First-principles data

CaY8 (space group I4/mmm) was studied in DFT-HSE06 (remark: doubtful: it includes the strain energy of another functional's geometry), where its E_form equals 0.10 eV/atom.

Within DFT-r2SCAN, the Sc5FeZn4 (110) surface (space group P4/mmm) (4.6 Å thick) is found to have an electron work function of 3.36 eV.

Within DFT-HSE06, a neutral platinum interstitial in SnPt3Se8 (space group C2/m) (supercell of 24 atoms) is found to have a calculated largest gap near EF of 0.508 eV and a calculated E_LUMO − E_HOMO of 0.508 eV.

Within DFT-r2SCAN, the (001) surface of Zr3NbN3 (space group Cmcm) (4.6 Å film) is found to have a calculated band-gap energy of 0.00 eV.

Within DFT-HSE06, an indium-on-cadmium substitution in Fr2CdTe2 (space group Ibam) (substitution level 1/6) is found to have a cell parameter a of 8.148 Å, a unit cell dimension b of 15.76 Å, a lattice constant c of 7.594 Å, an average of the 4 shortest interatomic distances from the doping site of 3.014 Å and a change in average atomic volume of 0.845 %.

Within r²SCAN+D3(BJ), a carbon-on-nitrogen substitution (4-fold site) in LaTaN2O (space group P2_1/m) (substitution level 1/12) is found to have a total spin moment ms of the cell of 1 μB and a highest spin magnetic moment among all atomic sites of 0.474 μB.

Within DFT-PBEsol, an oxygen-on-sulfur substitution (site 2 of 2) in SrB2S4 (space group P2/m) (substitution level 1/16) is found to have a substitutional energy of -2.45 eV.

A chromium-on-vanadium substitution in Y2VO5 (space group C2/c) (substitution level 1/4) was studied in DFT-PBEsol, where its calculated E_LUMO − E_HOMO equals 0.093 eV.

ordered LiBr0.5I0.5 (space group Cm) was studied in r²SCAN+D3(BJ)-ATM (remark: doubtful: it includes the strain energy of another functional's geometry), where its E_form equals -1.72 eV/atom.

Ru3PtPd2Si3 (space group Pm) was studied in DFT-r2SCAN, where its average DOS within approximately ±0.4 eV of the Fermi level equals 0.642 states/eV per atom.

A nitrogen-on-carbon substitution in MgLa2MnC (space group P4/mmm) (substitution level 1/6) was studied in DFT-r2SCAN, where its cell parameter a equals 5.486 Å, its lattice constant c equals 3.901 Å, its average of the 2 shortest interatomic distances from the doping site equals 1.978 Å and its change in average atomic volume equals -0.658 %.

Within DFT-HSE06, Ta4V2C3 (space group P3m1) is found to have an average DOS within approximately ±0.4 eV of the Fermi level of 0.275 states/eV per atom.

Within DFT-r2SCAN, the NiAs-type MgSe (11-20) surface (11.5 Å thick) is found to have an ionization potential (IP) of 6.11 eV.

Within DFT-HSE06, Ag2CdGeTeS3 (space group P1) is found to have an E_form of -0.38 eV/atom.

BaCu4P2 (space group C2/m) was studied in PET-OMat-S (machine-learned potential), where its lowest zone-centre optic mode frequency (negative when imaginary) equals 67.10 1/cm.

A niobium-on-tantalum substitution in TaWSi (space group Pnma) (substitution level 1/8) was studied in DFT-PBEsol, where its average DOS within approximately ±0.4 eV of the Fermi level equals 0.603 states/eV per atom.